DFT results

| formula | space group | system | theory | remark | result |
|---|---|---|---|---|---|
| Zn5Se3Te2 | R3m | (11-20) surface, 6.2 Å film | PET-OMat-S+D3(BJ) (machine-learned potential) | - | E_surf 0.49 J/m2 |
| InGa2P3 | #115 | - | DFT-r2SCAN | - | calculated largest gap near EF 1.609 eV; calculated HOMO-LUMO gap 1.609 eV |
| La2AsSe | Pmmn | neutral Se vacancy, 32-atom cell, from the pure elements | DFT-PBEsol | - | formation energy 4.73 eV |
| Ti2ZrMoSe3S5 | #8 | - | DFT-r2SCAN | doubtful: it includes the strain energy of another functional's geometry | formation energy -1.27 eV per atom |
| LaO | - | (110)-oriented film, about 10 Å thick | DFT-HSE06 | - | DOS within ~0.2 eV of EF 0.501 states/eV per atom |
| In8Bi4Se3S | C222 | - | AM05 | doubtful: it includes the strain energy of another functional's geometry | formation energy -0.22 eV per atom |
| CaMg2Ir | Cmcm | (110) surface, 11.7 Å film | v2-sregTM | doubtful | DOS within ~0.2 eV of EF 0.544 states/eV per atom |
| L10 AuCu | P4/mmm | Li substituting for Cu, 1 in 16 | DFT-PBEsol | - | substitutional energy -0.99 eV |
| InGa4NAs4 | Cm | - | B3PW91 | - | calculated largest gap near EF 0.535 eV; calculated HOMO-LUMO gap 0.535 eV |
| BaSiF6 | #166 | (11-20) surface plane, 14.4 Å film | r2SCAN+SOC | doubtful: it includes the strain energy of another functional's geometry | E_surf 0.34 J/m2 |
| Ru2Pd2SbAs | #115 | - | DFT-PBEsol | - | V/N 16.9 Å³ per atom |
| Hf4BN2 | Cmcm | neutral H interstitial, 42-atom cell, from the pure elements | DFT-HSE06 | doubtful: it includes the strain energy of another functional's geometry | formation energy -0.66 eV |
| Sb2AsTeSe | #12 | - | MACE-MPA-0 (machine-learned potential) | doubtful: it includes the strain energy of another functional's geometry | formation energy -0.10 eV per atom |
| Y2Pd5Cu5 | #47 | Cd on the Pd site (Cd_Pd) (next to 4 Cu, 5 Pd and 3 Y), 1 in 10 | r2SCAN+rVV10 | - | substitutional energy 0.84 eV |
| Ta4Pt | I4/m | Ni substituting for Pt, 1 in 5 | DFT (LDA) | - | DOS within ~0.4 eV of EF 0.822 states/eV per atom |
| Sn4As3S | #65 | neutral As vacancy defect (Vac_As) (site 2 of 2), 32-atom cell | DFT-HSE06 | - | DOS within ~0.4 eV of EF 0.329 states/eV per atom |